Calculated properties

At the DFT-r2SCAN level, Nb19Ge5(213) (Pmmm, no. 47) shows a surface formation energy of 2.13 J m⁻². At the Boltzmann equation in the hybrid HSE06 level, GaRhO3 (P6_3/mmc, no. 194) (temperature: 300) shows a directionally averaged HSE06 κL at 300 K of 66.5 W/mK, a smallest principal value of the HSE06 BTE lattice thermal conductivity tensor at 300 K of 31.88 W/mK, a highest-to-lowest directional ratio of lattice thermal conductivity κl at 300 K obtained by solving the BTE with HSE06 of 2.63, a mean relative phonon linewidth at 300 K (BTE, HSE06) of 0.55 % and a wave-like tunneling fraction of κL at 300 K from the Boltzmann transport equation with HSE06 of 0.33 %. According to Meep, on r²SCAN with the gap of HSE06, half-Heusler HfRhSb (gap: HSE06, wavelength: 248, period: 100, width: 30, height: 150) has an ER of the wire-grid polarizer (WGP) at 248 nm of 42.2 dB and an optical transmission through the wire-grid polarizer (WGP) at 248 nm of 36 %. According to a calculation of effective masses (r²SCAN on HSE06+D3's structure, without spin-orbit coupling), NaLiTe (P4/nmm) has a splitting between the top two valence bands at the VBM of 0.00 eV. According to r²SCAN+U with independent particles and G0W0's gap, where absorption reaches 1 per μm, CaYFeO4 (Cmc2_1, no. 36) (gap: G0W0, wavelength: 193, thickness: 500) has a photon energy at which the absorption coefficient reaches 1 μm⁻¹ of 2.96 eV. At the DFT-r2SCAN level, PaRuGe (Pnma, no. 62) shows a density of 12.07 g cm⁻³, an energy above the convex hull of competing phases of 28 meV per atom, a cohesive energy of 6.18 eV/atom and a total DOS at the Fermi energy of 0.57 per eV per atom. According to r²SCAN+rVV10, MgSi2P2Cl2 (R-3m, no. 166) has a density of 2.39 g cm⁻³, an energy above the convex hull of competing phases of 7 meV per atom and a cohesive energy of 4.07 eV/atom. At the r²SCAN+U+rVV10 level, CaTiCl6 (R-3) shows an atomic volume of 24.5 Å³/atom.